Computed values

[ωB97X-D3(BJ)] transition structure of the gas-phase HfI4 + Si(OH)(CH3)(OSiH3)2 → Hf(OSi(CH3)(OSiH3)2)I3 + HI reaction, singlet path; second reactant: a molecular model of a silanol beside a methyl; surface modeled: a low-k organosilicate (remark: another of the model's groups binds in the highest saddle, which may lie too low): order of the breaking hafnium-iodine bond from Mayer analysis = 0.47, order of the breaking hydrogen-oxygen bond from Mayer analysis = 0.17